Simulation summary

formula  case  theory  remark  result
OH-terminated amorphous InGaZnO4 (6.9 OH/nm²)  reaction O-ZrCl3* + H2O → O-ZrCl2(OH)* + HCl (co-reactant's ligand exchange; following O-H* + ZrCl4 → O-ZrCl3* + HCl; the grafted Zr is bonded to one O and one OH of the surface), surface supercell of 1.16 nm²  transition-state theory on RPBE//r2SCAN+rVV10  r2SCAN+rVV10 missed its lab check on barriers; a higher saddle may lie on the way; one patch of a glass that a learned potential made; other bonds change too; the products lie above the transition state; the reference surface relaxed to a lower form  log10 of the rate constant in s⁻¹ from the adsorbed state at 400 °C 7.2
amorphous In2O3  In atom (bonded to 6 O; 3.80 Å from the defect) at interstitial H (charge +1; as a hydroxyl; nearest metals In at 2.6 Å, In at 2.8 Å, In at 2.9 Å, In at 3.2 Å and In at 3.3 Å)  r²SCAN  not checked against measurements; a learned potential made the glass; without the cell's charged background, about 0.2 eV higher per unit of positive charge; with the core hole its sign may differ  ΔEB(In 1s, initial state) with respect to the pristine-film In average 0.16 eV; initial-state ΔBE(In 1s) vs. the same atom without the defect 0.01 eV